Calculated properties

RPBE on rescaled r2SCAN geometries gives a free-standing (110) slab, 1.12 nm thick, of molybdenum (Im-3m, No. 229) (5-atomic-layer slab, ordered Cl adsorption on the top side at a coverage of 7.1 × 10¹⁴ atoms/cm², conduction along [1-1-1] at 300 K) (remark: not checked against measurements; the adsorbed atoms are so close that they probably repel and overlap) a width-normalized ballistic conductance at ΔE_F = -0.2 eV of 15.6 G₀/nm, a width-normalized ballistic conductance at ΔE_F = -0.1 eV of 15.0 G₀/nm, a width-normalized ballistic conductance at ΔE_F = +0.1 eV of 15.7 G₀/nm and a width-normalized ballistic conductance at ΔE_F = +0.2 eV of 17.9 G₀/nm.